Computed values

When BaSrO4 (Cmmm) (under biaxial strain of +1% in the (100) plane, other dimensions fixed) is calculated with DFT (PBEsol), the frequency of the lowest Γ-point optical mode (negative values denote imaginary frequencies) is -126.8 cm-1, the mean high-frequency relative permittivity is 3.504 and the static refractive index n(0) averaged over directions is 1.872.
We ran DFT (PBEsol) on TiNiCoAl (F-43m) (at 8 GPa) and found that its frequency of the lowest Γ-point optical mode (negative values denote imaginary frequencies) is 175.1 cm-1.
We ran r2SCAN+D3(BJ) on aluminum sulfide (C2/m) and found that its frequency of the lowest Γ-point optical mode (negative values denote imaginary frequencies) is 72.60 cm-1.
We ran r2SCAN meta-GGA on platinum ditelluride (P-3m1) (under biaxial strain of -2.4% in the (0001) plane, other dimensions fixed) and found that its frequency of the lowest Γ-point optical mode (negative values denote imaginary frequencies) is 114.6 cm-1.
We ran DFT (PBEsol) on RuAsP (Pmn2_1) and found that its frequency of the lowest Γ-point optical mode (negative values denote imaginary frequencies) is 134.2 cm-1.
When Y2PtNi (P4/mmm) is calculated with DFT (PBEsol), the frequency of the lowest Γ-point optical mode (negative values denote imaginary frequencies) is 91.23 cm-1, the phonon resistivity ρph perpendicular to c at T = 300 K is 11.22 μΩ cm, the phonon contribution to the c-axis resistivity at 300 K is 11.70 μΩ cm, the electron-phonon coupling strength λ is 0.340 and the electron MFP at 300 K is 8.369 nm.
When Cu3Ag (Cmmm) is calculated with HSE06 hybrid DFT, the frequency of the lowest Γ-point optical mode (negative values denote imaginary frequencies) is 70.80 cm-1.
When MoBr6 (R-3) (at p = 2 GPa) is calculated with DFT-LDA, the frequency of the lowest Γ-point optical mode (negative values denote imaginary frequencies) is 61.73 cm-1.